Calculated properties

BaPb3S4 (barium lead sulfide) [Cmmm, No. 65], ε = +1.6% along [010], all other strain components zero by r2SCAN → energy difference ΔE with respect to the unstrained lattice 2.668 meV/atom, uniaxial stress σ (positive in tension) 1.827 GPa
aluminium sulfide [C2/m, No. 12], under biaxial strain of -3% in the (001) plane by HSE06+D3(BJ) → minimum optical phonon frequency ω_min at the Γ point (imaginary modes negative) 35.62 cm⁻¹
Gd3Na2InS6 (gadolinium sodium indium sulfide) [C2/m, No. 12] by HSE06 → incompressibility 45 GPa
AlB2-type titanium diboride [P6/mmm, No. 191] by PBEsol+DMFT → max. long-lived d moment (PM state) 0.000 Bohr magnetons, max. instantaneous d moment 1.552 Bohr magnetons, m*/m_band 1.083
ScPtAs (scandium platinum arsenide) [F-43m, No. 216] by HSE06 → V/N 19.0 Å^3/atom
intermetallic GdSnAl3 [I4mm, No. 107], in the GdGaAl3 lattice by PBEsol+SOC → total magnetic moment per atom 1.37 Bohr magnetons per atom
quaternary Heusler MnCoNiSn, under biaxial strain of +1% in the (001) plane by MACE-MPA-0 (machine-learned potential) → minimum optical phonon frequency ω_min at the Γ point (imaginary modes negative) 166.3 cm⁻¹
BeZn4Te5 [R3m] by r2SCAN → formation energy from the elements -0.53 eV per atom
CdZn3Se2Te2 [Pm] by r2SCAN → calculated Eg^dir 1.081 eV
intermetallic Ta2Pd [Fmmm, No. 69] by HSE06 (remark: without LO-TO splitting) → maximum zone-center phonon frequency (no LO-TO splitting) 176 cm⁻¹
K2AgNbO4 (potassium silver niobium oxide) [I-4, No. 82], in the K2NaNbO4 lattice by PBEsol → calculated Eg^dir 2.793 eV
CaGa2Te4 (calcium gallium telluride) [P-42m, No. 111] by PBEsol → C11 34.93 GPa, C12 34.10 GPa, C13 18.07 GPa, C33 33.97 GPa, C44 -4.13 GPa
V3Cr [P4/mmm], on the lattice of Ta3Cr by optPBE-vdW (remark: doubtful) → total magnetic moment per atom 0.11 Bohr magnetons per atom
ordered LaOBr0.5I0.5 [P4mm, No. 99] by rev-vdW-DF2 → V/N 23.7 Å^3/atom
intermetallic W10AgAu [C2/m, No. 12] by MACE-MPA-0 (machine-learned potential) (remark: without LO-TO splitting) → maximum zone-center phonon frequency (no LO-TO splitting) 158 cm⁻¹
Ga3As2Sb [P3m1, No. 156] by r2SCAN → VRH shear modulus G 40.21 GPa, VRH Young's modulus 99.52 GPa, C11 121.1 GPa, C12 38.11 GPa, C13 28.43 GPa, C33 136.8 GPa
Ba2Ca2As2O [I4/mmm, No. 139] by HSE06 → C13 21.89 GPa, C33 82.72 GPa, C44 26.02 GPa, Poisson's ratio νH in the Hill approximation 0.216, longitudinal wave velocity of the polycrystalline aggregate 4.528 km s⁻¹, vt (polycrystal) 2.724 km s⁻¹
L12 AlCu3 [Pm-3m, No. 221] by optB88-vdW → calculated E_gap 0.00 eV
PdPtSe2 (palladium platinum selenide) [Pmmm, No. 47] by PET-OMat-S (machine-learned potential) → formation energy from the elements -0.32 eV per atom
Sn3S5Se [P31m, No. 157], under biaxial strain of -1.5% in the (0001) plane by HSE06+D3(BJ) (remark: without LO-TO splitting) → maximum zone-center phonon frequency (no LO-TO splitting) 357 cm⁻¹
ordered Ge0.5SiSn0.5PbC2 [P1, No. 1], -1% [001] uniaxial strain by OFR2 → V/N 16.1 Å^3/atom
KSnSeS2 [P1] by PBEsol → longitudinal wave velocity of the polycrystalline aggregate 2.843 km s⁻¹, vt (polycrystal) 1.478 km s⁻¹, θD from the mean sound velocity 161.1 K
intermetallic HgRhNiIn [F-43m, No. 216] by MACE-MPA-0 (machine-learned potential) → V/N 16.5 Å^3/atom
CaCdZn2S4 (calcium cadmium zinc sulfide) [Amm2, No. 38] by r2SCAN+D3(BJ)-ATM → V/N 23.2 Å^3/atom